When a Cl atom (in Cl3Zr; bonded to Zr) of the adsorbed product of the step ZrCl4 → ZrCl3* + Cl* on clean m-HfO₂(1̄11) (surface coverage 0.76 nm⁻²) is calculated with r²SCAN+rVV10 (remark: the product may have lower forms), the bond distance R(Cl–Zr) is 2.36 Å and the height relative to the topmost heavy atom of the surface before adsorption is 3.3 Å.
When a Cl atom (bonded to Zr, and to Ta of the surface; one of 4 alike) of intact adsorbed ZrCl4 on bare, distorted (100) surface of cubic TaN (surface coverage 0.65 nm⁻²) is calculated with r²SCAN+rVV10 (remark: the thin slab distorts; the surface is metastable, as it has a lower form), the bond distance R(Cl–Zr) is 2.56 Å, the bond length between adsorbate Cl and surface Ta is 2.54 Å and the height relative to the topmost heavy atom of the surface before adsorption is 1.9 Å.
We ran r²SCAN+rVV10 on a Cl atom (bonded to Zr, and to 3 W of the surface) of intact adsorbed ZrCl4 on bare (110)-oriented tungsten surface (surface coverage 0.88 nm⁻²) (remark: partly dissociated, with a bond stretched by over 18%) and found that its bond distance R(Cl–Zr) is 2.94 Å, its length of the shortest bond from chlorine to surface tungsten is 2.57 Å, its longest Cl–W(surf) bond length is 2.76 Å and its height relative to the topmost heavy atom of the surface before adsorption is 2.0 Å.